Computed values

Ni2TbSi2 [I4/mmm], (104)-oriented surface, spin-unpolarized
functional: r2SCAN
specific surface energy: 1.72 J/m²

Cu3PSe3S [Cm], (110)-oriented surface
functional: r2SCAN
specific surface energy: 0.34 J/m²

Na2SO3 [P-3], (11-22) surface
functional: r2SCAN
remark: perhaps lowered by a distortion
specific surface energy: 0.46 J/m²

Mg2SrAs2 [P-3m1], (10-11)-oriented surface
functional: r2SCAN
specific surface energy: 0.56 J/m²

CuCsO [Cmcm], (100)-oriented surface
functional: r2SCAN+U
specific surface energy: 0.25 J/m²

hafnium lead carbide [P6_3/mmc], (10-10)-oriented surface
functional: r2SCAN
specific surface energy: 1.55 J/m²

rock-salt beryllium monoxide, (210)-oriented surface
functional: r2SCAN
remark: perhaps lowered by a distortion
specific surface energy: 0.47 J/m²

ZnMgSiTe4 [I-4], (103)-oriented surface
functional: r2SCAN
remark: may be polar
specific surface energy: 0.41 J/m²

Zn6Au4Sr [P-6m2], (21-30)-oriented surface
functional: r2SCAN
specific surface energy: 0.92 J/m²

SnCaCl4 [C2/m], (100)-oriented surface
functional: r2SCAN
specific surface energy: 0.02 J/m²

HgLa3O [Imma], (010)-oriented surface
functional: r2SCAN
specific surface energy: 0.88 J/m²

Ag6LiF12 [R-3], (21-31)-oriented surface
functional: r2SCAN
specific surface energy: 0.33 J/m²